Computed values

We ran r²SCAN+rVV10 on an unsupported 8-cation-layer (110) slab cleaved from ferroelectric o-HfO2 (Pca21) (polar axis ∥ c, uncapped, with in-plane lattice relaxation, areas quoted as cut) (remark: the same calculation in HSE06 missed its lab check; the k-mesh can miss a band edge) and found that its IP (bulk VBM, average of both sides) is 6.31 eV.

When an O atom (neighbours Ga at 1.85 Å (which has 4 O), Zn at 1.95 Å (5 O), Ga at 2.00 Å (5 O)) in amorphous InGaZnO4 (defect-free, quenched sample 6, 1 eV broadening, energy scale calibrated to ZnO's measured peak) is calculated with r²SCAN with a full core hole (remark: not checked against measurements; a learned potential made the glass), the O K-edge absorption cross section at the 1st of 3 peaks is 0.91 Mb, the absolute height of the 2nd of 3 peaks in the oxygen K-edge absorption spectrum is 0.98 Mb and the O K-edge XAS peak height (absolute cross section, 3rd of 3 peaks) is 0.46 Mb.

When gaseous GaPhCl2 (name: dichloro(phenyl)gallium) is calculated with ωB97M-V without VV10//ωB97X-D3(BJ) (remark: not checked against measurements), the static electronic polarizability (α_xx + α_yy + α_zz)/3 is 18.7 Å^3.

When cleavage of hydrogen from surface-bound CH3CH2CH2CH, with CH3CH2CH2C and H both staying adsorbed, on C54-TiSi2(111) terminated by silicon is calculated with optB88-vdW//rev-vdW-DF2 (remark: the same calculation in rev-vdW-DF2 missed its lab check), the activation energy from the adsorbed reactant is 0.61 eV.

When the reaction Si-H* + Hf(NEtMe)4 → Si-Hf(NEtMe)3* + HNEtMe (Hf(NEtMe)4 = tetrakis(ethylmethylamido)hafnium) on H-terminated Si(100)-(2×1), one H per surface dimer atom (in-plane cell area 1.18 nm²) is calculated with optB88-vdW//r²SCAN+rVV10 (remark: r2SCAN+rVV10 missed its lab check on barriers; crowded by its periodic images), the transition-state energy relative to the adsorbed state is 0.61 eV and the ΔE_TS (vs. separated reactants) is -0.45 eV.

When the recoil ejection of O from the surface of initially clean TiN(100) with 5.6 O atoms added per nm² (9.942 eV O recoil perpendicular to and away from the surface, outermost site, 2 O–Ti surface bonds, cell area 0.71 nm², 0 K, one run) is calculated with r²SCAN molecular dynamics, the normal kinetic energy of the O atom at 5.08 fs is 8.00 eV, the normal kinetic energy of the O atom at 11.17 fs is 4.69 eV, the normal kinetic energy of the O atom at 17.88 fs is 2.87 eV, the normal kinetic energy of the O atom at 27.99 fs is 1.81 eV, the normal kinetic energy of the O atom at 40.73 fs is 1.16 eV and the normal kinetic energy of the O atom at 53.53 fs is 0.88 eV.

When an O vacancy in alpha-quartz SiO2 (P3_221) (charge +1, spin 1/2, about C1 symmetry, nucleus: Si with 3 O at 1.62 Å, with the most spin) is calculated with r²SCAN on HSE06 geometries (remark: this charge is never the stable one), the ∫(ρ↑ − ρ↓) dV over the atom's Voronoi cell is 0.720 electrons.

When the reaction SiH3Cl(g) → SiH3* + Cl* (dissociative adsorption) at the two atoms of one dimer (bare Ge and bare Ge) on otherwise H-covered Si(001)-2×1 (2.36 nm² cell) is calculated with transition-state theory on rev-vdW-DF2//r²SCAN+rVV10 (remark: r2SCAN+rVV10 missed its lab check on barriers), the common logarithm of the rate constant in s⁻¹ for the adsorbed reactant to cross the barrier at 800 °C is 9.8 and the common logarithm of the rate constant in s⁻¹ for the adsorbed reactant to cross the barrier at 1000 °C is 10.1.